Computed values

| crystal | case | theory | remark | result |
|---|---|---|---|---|
| a-InZnO (In:Zn = 1:3) | H atom (neighbours Zn at 1.67 Å (which has 2 O), Zn at 1.77 Å (4 O); nearest O at 2.30 and 2.66 Å) at an O vacancy holding two H (charge +1; as two H on metals; the missing O was bonded to 4 Zn; nearest metals Zn at 1.7 Å, Zn at 2.0 Å, Zn at 2.5 Å, Zn at 3.2 Å and Zn at 3.5 Å) | DFT-r2SCAN | a learned potential made the glass; the structure isn't a minimum in HSE06; this form is never the stable one in HSE06 | ¹H isotropic hyperfine coupling constant 370 MHz; principal ¹H hyperfine coupling constant of least magnitude 369 MHz; intermediate-magnitude principal value of the ¹H hyperfine tensor 370 MHz; ¹H A-tensor principal value (largest by absolute value) 373 MHz |
| a-InZnO (In:Zn = 1:1) | H atom (neighbours Zn at 1.71 Å (which has 4 O), In at 2.09 Å (5 O); nearest O at 2.23 and 2.47 Å) with the most spin in its sphere at interstitial H (charge 0; as H on metal; nearest metals Zn at 1.7 Å, In at 2.1 Å, Zn at 2.4 Å, Zn at 2.9 Å and In at 3.0 Å) | DFT-r2SCAN | a learned potential made the glass; the structure isn't a minimum in HSE06; this form is never the stable one in HSE06 | ¹H isotropic hyperfine coupling constant 745 MHz; principal ¹H hyperfine coupling constant of least magnitude 744 MHz; intermediate-magnitude principal value of the ¹H hyperfine tensor 745 MHz; ¹H A-tensor principal value (largest by absolute value) 748 MHz |
| In-Ga-Zn oxide (amorphous, 2:1:3 metal atomic ratio) | H atom (neighbours Zn at 1.70 Å (which has 4 O), In at 2.02 Å (5 O); nearest O at 2.28 and 2.49 Å) with the most spin in its sphere at interstitial H (charge 0; as H on metal; nearest metals Zn at 1.7 Å, In at 2.0 Å, Zn at 2.8 Å, Zn at 2.9 Å and Zn at 3.0 Å) | LAK on r²SCAN geometries | a learned potential made the glass; the structure isn't a minimum in HSE06; this form is never the stable one in HSE06 | ¹H isotropic hyperfine coupling constant 672 MHz; principal ¹H hyperfine coupling constant of least magnitude 670 MHz; intermediate-magnitude principal value of the ¹H hyperfine tensor 671 MHz; ¹H A-tensor principal value (largest by absolute value) 676 MHz |
| amorphous InGaZnO4 of low density (4.75 g/cm³) | H atom (neighbours Ga at 1.82 Å (which has 3 O); nearest O at 2.50 and 2.68 Å; H at 0.884 Å) at an O vacancy holding two H (charge +1; as H2; the missing O was bonded to 2 In, 1 Ga and 1 Zn; nearest metals Zn at 2.2 Å, Ga at 2.3 Å, In at 2.6 Å, In at 2.6 Å and Ga at 3.2 Å) | HSE06 on r²SCAN geometries | not checked against measurements; a learned potential made the glass; this form is never the stable one in HSE06 | ¹H isotropic hyperfine coupling constant 60 MHz; principal ¹H hyperfine coupling constant of least magnitude 39.0 MHz; intermediate-magnitude principal value of the ¹H hyperfine tensor 40.0 MHz; ¹H A-tensor principal value (largest by absolute value) 103 MHz |
| In-Ga-Zn oxide (amorphous, 1:1:2 metal atomic ratio) | H atom (neighbours Ga at 1.69 Å (which has 3 O), Zn at 1.85 Å (3 O), Zn at 1.92 Å (3 O); nearest O at 2.55 and 2.73 Å) at an O vacancy holding one H (charge 0; as H on metal; the missing O was bonded to 1 Ga and 3 Zn; nearest metals Zn at 1.8 Å, Ga at 1.8 Å, Zn at 2.9 Å, Zn at 3.4 Å and Zn at 3.4 Å) | LAK on r²SCAN geometries | not checked against measurements; a learned potential made the glass; this form is never the stable one in HSE06 | ¹H isotropic hyperfine coupling constant 3.5 MHz; principal ¹H hyperfine coupling constant of least magnitude 2.3 MHz; intermediate-magnitude principal value of the ¹H hyperfine tensor 2.6 MHz; ¹H A-tensor principal value (largest by absolute value) 5.7 MHz |
| a-InZnO (In:Zn = 5:1) | H atom (neighbours Zn at 1.82 Å (which has 4 O), In at 2.11 Å (5 O), In at 2.16 Å (5 O), In at 2.38 Å (4 O); nearest O at 2.50 and 2.54 Å) at an O vacancy holding one H (charge 0; as H on metal; the missing O was bonded to 3 In and 1 Zn; nearest metals Zn at 2.1 Å, In at 2.1 Å, In at 2.2 Å, In at 2.4 Å and In at 3.4 Å) | DFT-r2SCAN | not checked against measurements; a learned potential made the glass; it may ionize in a larger cell; this form is never the stable one in HSE06 | ¹H isotropic hyperfine coupling constant 27.2 MHz; principal ¹H hyperfine coupling constant of least magnitude 25.8 MHz; intermediate-magnitude principal value of the ¹H hyperfine tensor 26.3 MHz; ¹H A-tensor principal value (largest by absolute value) 29.4 MHz |
| a-GaZnO (Ga:Zn = 1:1) | H atom (neighbours Zn at 1.58 Å (which has 3 O), Zn at 1.71 Å (4 O); nearest O at 2.51 and 2.73 Å) at an O vacancy holding one H (charge 0; as H on metal; the missing O was bonded to 1 Ga and 2 Zn; nearest metals Zn at 1.5 Å, Zn at 2.1 Å, Ga at 2.7 Å, Ga at 3.0 Å and Ga at 3.4 Å) | DFT-r2SCAN | not checked against measurements; a learned potential made the glass; this form is never the stable one in HSE06 | ¹H isotropic hyperfine coupling constant 11.5 MHz; principal ¹H hyperfine coupling constant of least magnitude 10.3 MHz; intermediate-magnitude principal value of the ¹H hyperfine tensor 10.8 MHz; ¹H A-tensor principal value (largest by absolute value) 13.3 MHz |
| In-Ga-Zn oxide (amorphous, 1:2:1 metal atomic ratio) | H atom (neighbours Ga at 1.61 Å (which has 3 O); nearest O at 2.55 and 2.64 Å) at an O vacancy holding one H (charge 0; as H on metal; the missing O was bonded to 1 In and 2 Ga; nearest metals Ga at 1.9 Å, In at 2.6 Å, Ga at 2.7 Å, In at 3.0 Å and In at 3.6 Å) | LAK on r²SCAN geometries | not checked against measurements; a learned potential made the glass; this form is never the stable one in HSE06 | ¹H isotropic hyperfine coupling constant 27.8 MHz; principal ¹H hyperfine coupling constant of least magnitude 22.6 MHz; intermediate-magnitude principal value of the ¹H hyperfine tensor 22.8 MHz; ¹H A-tensor principal value (largest by absolute value) 38.1 MHz |
| am-Ga2O3 | H atom (neighbours Ga at 1.55 Å (which has 4 O); nearest O at 2.61 and 2.65 Å) at an O vacancy holding one H (charge 0; as H on metal; the missing O was bonded to 3 Ga; nearest metals Ga at 1.7 Å, Ga at 1.9 Å, Ga at 2.5 Å, Ga at 3.3 Å and Ga at 3.3 Å) | DFT-r2SCAN | not checked against measurements; a learned potential made the glass; this form is never the stable one in HSE06 | ¹H isotropic hyperfine coupling constant 116 MHz; principal ¹H hyperfine coupling constant of least magnitude 109 MHz; intermediate-magnitude principal value of the ¹H hyperfine tensor 111 MHz; ¹H A-tensor principal value (largest by absolute value) 127 MHz |
| a-GaZnO (Ga:Zn = 1:5) | H atom (neighbours Ga at 1.59 Å (which has 3 O), Zn at 1.82 Å (3 O); nearest O at 2.62 and 2.88 Å) at an O vacancy holding two H (charge +1; as two H on metals; the missing O was bonded to 2 Ga and 1 Zn; nearest metals Ga at 1.7 Å, Zn at 1.8 Å, Ga at 2.9 Å, Zn at 3.5 Å and Zn at 3.5 Å) | DFT-r2SCAN | a learned potential made the glass; this form is never the stable one in HSE06 | ¹H isotropic hyperfine coupling constant 45.1 MHz; principal ¹H hyperfine coupling constant of least magnitude 42.3 MHz; intermediate-magnitude principal value of the ¹H hyperfine tensor 43.8 MHz; ¹H A-tensor principal value (largest by absolute value) 49.3 MHz |
| a-InZnO (In:Zn = 1:5) | H atom (neighbours Zn at 1.71 Å (which has 3 O), Zn at 1.82 Å (4 O), Zn at 2.12 Å (4 O); nearest O at 2.51 and 2.62 Å) at interstitial H (charge 0; as H on metal; nearest metals Zn at 1.7 Å, Zn at 1.8 Å, Zn at 2.1 Å, Zn at 3.0 Å and Zn at 3.1 Å) | HSE06 on r²SCAN geometries | a learned potential made the glass; the structure isn't a minimum in HSE06; this form is never the stable one in HSE06 | ¹H isotropic hyperfine coupling constant 598 MHz; principal ¹H hyperfine coupling constant of least magnitude 595 MHz; intermediate-magnitude principal value of the ¹H hyperfine tensor 597 MHz; ¹H A-tensor principal value (largest by absolute value) 601 MHz |
| a-InGaO (In:Ga = 1:1) | H that isn't a hydroxyl's at an O vacancy holding one H (charge 0; with one electron trapped on metals) | HSE06 on r²SCAN geometries | not checked against measurements; a learned potential made the glass; such forms are almost never the stable ones; some sites may ionize in a larger cell | ⟨a_iso(¹H)⟩ over 5 sites 15 MHz; ¹H isotropic hyperfine coupling a_iso (lowest of 5 sites) 5 MHz; highest isotropic hyperfine constant a_iso of ¹H across 5 sites 32 MHz; standard deviation (1σ) of the ¹H isotropic hyperfine coupling constant over 5 sites 10 MHz |
| amorphous In-Ga-Zn oxide (In:Ga:Zn = 1:4:1) | H atom (neighbours Ga at 1.59 Å (which has 3 O), Ga at 1.92 Å (5 O); nearest O at 2.46 and 2.57 Å) at an O vacancy holding one H (charge 0; as H on metal; the missing O was bonded to 1 In and 3 Ga; nearest metals Ga at 1.8 Å, Ga at 2.0 Å, Ga at 2.4 Å, In at 2.5 Å and Ga at 3.3 Å) | HSE06 on r²SCAN geometries | not checked against measurements; a learned potential made the glass; this form is never the stable one in HSE06 | ¹H isotropic hyperfine coupling constant 0.9 MHz; principal ¹H hyperfine coupling constant of least magnitude 0.0 MHz; intermediate-magnitude principal value of the ¹H hyperfine tensor 0.3 MHz; ¹H A-tensor principal value (largest by absolute value) 2.5 MHz |
| In-Ga-Zn oxide (amorphous, 2:1:1 metal atomic ratio) | H atom (neighbours In at 1.81 Å (which has 5 O), In at 2.11 Å (4 O); nearest O at 2.63 and 2.69 Å) at an O vacancy holding one H (charge 0; as H on metal; the missing O was bonded to 3 In and 1 Ga; nearest metals In at 1.8 Å, In at 2.4 Å, Ga at 2.5 Å, In at 3.5 Å and In at 3.6 Å) | LAK on r²SCAN geometries | not checked against measurements; a learned potential made the glass; this form is never the stable one in HSE06 | ¹H isotropic hyperfine coupling constant 14.3 MHz; principal ¹H hyperfine coupling constant of least magnitude 13.1 MHz; intermediate-magnitude principal value of the ¹H hyperfine tensor 13.6 MHz; ¹H A-tensor principal value (largest by absolute value) 16.2 MHz |
| a-InGaO (In:Ga = 1:5) | H atom (neighbours Ga at 1.96 Å (which has 4 O); nearest O at 2.62 and 2.63 Å; H at 0.884 Å) at an O vacancy holding two H (charge +1; as H2; the missing O was bonded to 3 Ga; nearest metals Ga at 2.2 Å, Ga at 2.2 Å, Ga at 2.5 Å, In at 3.5 Å and Ga at 3.7 Å) | DFT-r2SCAN | not checked against measurements; a learned potential made the glass; it may ionize in a larger cell; this form is never the stable one in HSE06 | ¹H isotropic hyperfine coupling constant 159 MHz; principal ¹H hyperfine coupling constant of least magnitude 144 MHz; intermediate-magnitude principal value of the ¹H hyperfine tensor 146 MHz; ¹H A-tensor principal value (largest by absolute value) 186 MHz |
| In-Ga-Zn oxide (amorphous, 3:2:1 metal atomic ratio) | H atom (neighbours Zn at 1.68 Å (which has 4 O); nearest O at 2.27 and 2.62 Å) at interstitial H (charge 0; as H on metal; nearest metals Zn at 1.7 Å, Ga at 2.5 Å, In at 2.8 Å, Ga at 2.9 Å and In at 2.9 Å) | LAK on r²SCAN geometries | a learned potential made the glass; this form is never the stable one in HSE06 | ¹H isotropic hyperfine coupling constant 814 MHz; principal ¹H hyperfine coupling constant of least magnitude 813 MHz; intermediate-magnitude principal value of the ¹H hyperfine tensor 815 MHz; ¹H A-tensor principal value (largest by absolute value) 816 MHz |
| In-Ga-Zn oxide (amorphous, 2:1:2 metal atomic ratio) | H atom (neighbours Zn at 1.78 Å (which has 4 O), In at 2.18 Å (4 O); nearest O at 2.37 and 2.42 Å) with the most spin in its sphere at an O vacancy holding two H (charge +1; as two H on metals; the missing O was bonded to 3 In and 1 Zn; nearest metals In at 2.0 Å, Zn at 2.1 Å, In at 2.3 Å, In at 2.5 Å and Zn at 3.6 Å) | DFT-r2SCAN | a learned potential made the glass; the structure isn't a minimum in HSE06; this form is never the stable one in HSE06 | ¹H isotropic hyperfine coupling constant 761 MHz; principal ¹H hyperfine coupling constant of least magnitude 758 MHz; intermediate-magnitude principal value of the ¹H hyperfine tensor 762 MHz; ¹H A-tensor principal value (largest by absolute value) 763 MHz |
| amorphous Ga-Zn oxide (Ga:Zn = 5:1) | H atom (neighbours Zn at 1.83 Å (which has 4 O); nearest O at 2.27 and 2.40 Å) with the most spin in its sphere at interstitial H (charge 0; as H on metal; nearest metals Zn at 1.8 Å, Zn at 2.3 Å, Ga at 2.5 Å, Ga at 2.9 Å and Ga at 3.1 Å) | LAK on r²SCAN geometries | a learned potential made the glass; this form is never the stable one in HSE06 | ¹H isotropic hyperfine coupling constant 1173 MHz; principal ¹H hyperfine coupling constant of least magnitude 1170 MHz; intermediate-magnitude principal value of the ¹H hyperfine tensor 1175 MHz; ¹H A-tensor principal value (largest by absolute value) 1176 MHz |
| a-GaZnO (Ga:Zn = 2:1) | H atom (neighbours Ga at 1.65 Å (which has 4 O), Ga at 1.79 Å (4 O); nearest O at 2.47 and 2.49 Å) at an O vacancy holding one H (charge 0; as H on metal; the missing O was bonded to 3 Ga; nearest metals Ga at 1.7 Å, Ga at 1.7 Å, Ga at 2.0 Å, Ga at 3.3 Å and Zn at 3.4 Å) | HSE06 on r²SCAN geometries | not checked against measurements; a learned potential made the glass; this form is never the stable one in HSE06 | ¹H isotropic hyperfine coupling constant 124 MHz; principal ¹H hyperfine coupling constant of least magnitude 115 MHz; intermediate-magnitude principal value of the ¹H hyperfine tensor 119 MHz; ¹H A-tensor principal value (largest by absolute value) 137 MHz |
| a-GaZnO (Ga:Zn = 1:2) | H atom (neighbours Ga at 1.69 Å (which has 3 O), Zn at 1.75 Å (3 O); nearest O at 2.65 and 2.75 Å) at an O vacancy holding one H (charge 0; as H on metal; the missing O was bonded to 1 Ga and 2 Zn; nearest metals Ga at 1.8 Å, Zn at 1.9 Å, Zn at 2.1 Å, Zn at 3.0 Å and Ga at 3.4 Å) | LAK on r²SCAN geometries | not checked against measurements; a learned potential made the glass; this form is never the stable one in HSE06 | ¹H isotropic hyperfine coupling constant -0.7 MHz; principal ¹H hyperfine coupling constant of least magnitude 0.9 MHz; intermediate-magnitude principal value of the ¹H hyperfine tensor -1.3 MHz; ¹H A-tensor principal value (largest by absolute value) -1.8 MHz |